First-principles data

When Pt2W in Immm (r2SCAN structure, axes a < b < c) is calculated with r2SCAN with spin–orbit coupling + Boltzmann transport with a constant mean free path (remark: the same calculation in r2SCAN missed its lab check; so anisotropic that a polycrystal's value can lie far from the mean), the apparent charge-carrier density from the modulus of the mean Hall constant at 295 K is 4.04 ×10²² cm⁻³ and the 295 K Hall mobility per nm of MFP is 1.65 cm²/(V s). We ran r2SCAN+rVV10 on the removal of one surface atom as SiF4(g) on 4H-SiC(0001), with one H on each top Si atom, after adsorbing 4.1 HF per nm² (0.98 nm² cell) (remark: not checked against measurements; a rebuilt layer, which a real surface needn't reach; an upper bound; on the hexagonally stacked one of this polytype's two terraces) and found that its lowest-energy removal cost among the sites examined, any ligands taken off the surface is 2.92 eV. We ran scalar-relativistic ωB97M-V on a pair of neutral Cu and Pt atoms in vacuum (lowest electronic state found, relative to the separate atoms) (remark: not checked against measurements; lacks spin-orbit coupling, which matters here) and found that its interaction energy at a separation of 1 Å is 163.4 eV, its interaction energy at a separation of 1.1 Å is 101.2 eV, its interaction energy at a separation of 1.2 Å is 63.04 eV, its interaction energy at a separation of 1.3 Å is 39.22 eV, its interaction energy at a separation of 1.4 Å is 23.98 eV and its interaction energy at a separation of 1.5 Å is 14.11 eV. We ran DD-r2SCAN on Sb on N's site in beta-Si3N4 in P63/m (on the N site with 3 Si neighbours at a mean 1.74 Å, net spin 1 μB at charge +3 and 0 μB at charge +2, in a metastable form at charge +2) (remark: it has rearranged away from the named sites; such values missed their lab check) and found that its photon energy of vertical emission on electron capture at charge +3, if radiative is 5.05 eV, its vertical excitation energy from the defect level to the CBM, initial charge state +2 is 6.76 eV, its vertical emission energy for radiative capture of a hole by the defect in charge state +2 is 0.19 eV and its vertical optical transition energy for hole ionization at q = +3 is 1.90 eV. We ran PBE0-D3(BJ)//ωB97X-D3(BJ) on the gas-phase dissociative electron attachment e⁻ + HfF4(NH3) → HfF3(NH3)⁻ + F (remark: not checked against measurements) and found that its thermochemical threshold at 0 K is 6.25 eV. When the gas-phase dissociation AsCl → As + Cl is calculated with r2SCAN-D4//ωB97X-D3(BJ) (remark: not checked against measurements), the bond dissociation energy at 0 K is 3.29 eV. We ran transition-state theory on ωB97M-V//r2SCAN+rVV10 on the reaction Mo(CO)6 → Mo(CO)5* + CO at a full inhibitor layer of methanethiol (bound by MeSH + OH* → CH3S* + H2O; 4.5 per nm²) on non-crystalline Al2O3 with 7.2 surface OH groups per square nanometer (1.11 nm² cell, gas at 10 Pa) (remark: not checked against measurements; from a constrained structure, not a true saddle; one patch of a glass that a learned potential made; the slab has a lower form; with estimated vibrations) and found that its log10(r_net / s⁻¹) per site at 150 °C, competing reactions neglected is -25.9, its log10(r_net / s⁻¹) per site at 250 °C, competing reactions neglected is -20.9 and its log10(r_net / s⁻¹) per site at 350 °C, competing reactions neglected is -17.5. We ran PBEsol on r2SCAN+rVV10 geometries on a free-standing (001) slab of polar orthorhombic (Pca21) HfO2 with 6 cation layers (polar axis c, 1×2 cell, with 2 × (OH⁻ added on the positive face and H⁺ added on the negative face), doped with 1 Si for Hf per 52 Å² cell, dopants in the outermost cation layer at the polarization's negative face) (remark: not checked against measurements; includes a lasting rearrangement of the host; sensitive to the arrangement of H) and found that its vacuum-level offset of the doped film minus that of the undoped film (positively polarized surface relative to negatively polarized surface) is -1.42 eV. When adsorbed Mo(c-CCHCHCHCH)(CH2CHCH2)(CO)2 on Mo(321) is calculated with rev-vdW-DF2, the shortest Mo(adsorbate)–Mo(surface) bond length is 2.56 angstrom, the closest C(ads)–Mo(surf) contact is 2.16 angstrom, the closest H(ads)–Mo(surf) contact is 2.14 angstrom, the closest O(ads)–Mo(surf) contact is 2.13 angstrom, the adsorbate C–H bond length is 1.14 angstrom and the longest C–C bond in the adsorbed species is 1.51 angstrom. We ran r²SCAN on P42/nmc-phase Hf0.5Zr0.5O2 whose cation sites are 3.12% Pb and whose O sites are 1.56% vacant, the vacancies compensating the dopant (stress-free, one quasi-random Zr16Hf15PbO63 cell) (remark: not checked against measurements; the tetragonal cell has distorted in this method) and found that its calculated band gap (counting any defect levels) is 3.7 eV. When a surface Ru atom (bonded to 6 Al and 4 Ru, and to Br of the adsorbate; 0.1 Å above the adsorbate-free surface's top heavy atom) beside intact adsorbed HBr on bare (110) face of RuAl (coverage 1.00 per nm²) is calculated with r2SCAN ΔSCF on r2SCAN+rVV10 geometries (remark: its lab check passed, but had no case like this; its calibration, in a metal, may not carry over; at best metastable, as a reacted form is lower), the Ru 3d5/2 core-electron binding energy (CEBE) from E_F on a scale anchored to one measured line is 278.74 eV. When HCl* dissociation into Cl* and H* on O-precovered, Si-terminated tetragonal MoSi2(112) (14.5 O/nm²) (1.24 nm² cell) is calculated with RPBE//rev-vdW-DF2 (remark: the surface itself rearranges; the layer rearranges into a higher form than its reference, and a lower one may exist; the layer has a lower arrangement that the search missed; may include a further rebuilding of the surface), the transition-state energy relative to the separately adsorbed products is 2.08 eV.